Computed values

Within MACE-MPA-0 (machine-learned potential), a sheet of InTe is found to have a mean in-plane Young's modulus of the sheet of 16.40 N/m. A 2D sheet of Bi1 Sb1 Se3 was studied in DFT-PBE, where its mean in-plane Young's modulus of the sheet equals 62.85 N/m. A 2D sheet of S1 Ta1 Te3 W1 was studied in PET-OMAD-S (machine-learned potential), where its mean in-plane Young's modulus of the sheet equals 72.59 N/m. Within DFT-PBEsol, a 2D sheet of Br4 Cd1 Hg1 is found to have a mean in-plane Young's modulus of the sheet of 18.07 N/m. Within DFT-PBE, a 2D sheet of Al1 As2 B1 is found to have a mean in-plane Young's modulus of the sheet of 71.60 N/m. Within revPBE, a 2D sheet of Se2 W1 is found to have a mean in-plane Young's modulus of the sheet of 111.9 N/m. A 2D sheet of Te2 W1 was studied in DFT-PBEsol, where its mean in-plane Young's modulus of the sheet equals 97.81 N/m. Within PET-OMat-S (machine-learned potential), a 2D sheet of Mo1 S1 Se1 is found to have a mean in-plane Young's modulus of the sheet of 86.61 N/m. Within GFN1-xTB (tight binding), a 2D sheet of Se2 Ti1 is found to have a mean in-plane Young's modulus of the sheet of 34.70 N/m. A sheet of ZrS2 was studied in DFT (LDA), where its mean in-plane Young's modulus of the sheet equals 80.32 N/m. A 2D sheet of S8 Sn1 Ti3 was studied in GFN1-xTB (tight binding), where its mean in-plane Young's modulus of the sheet equals 58.92 N/m. A 2D sheet of Ge1 Se1 was studied in WC, where its mean in-plane Young's modulus of the sheet equals 46.57 N/m. Within DFT-PBE, a 2D sheet of Ge1 Te1 is found to have a mean in-plane Young's modulus of the sheet of 38.14 N/m. Within PET-OMAD-S (machine-learned potential), a 2D sheet of S1 Se1 W1 is found to have a mean in-plane Young's modulus of the sheet of 127.0 N/m. Within MACE-MPA-0 (machine-learned potential), a sheet of VSSe is found to have a mean in-plane Young's modulus of the sheet of 87.59 N/m. A sheet of SnS2 was studied in DFT-PBE, where its mean in-plane Young's modulus of the sheet equals 65.19 N/m.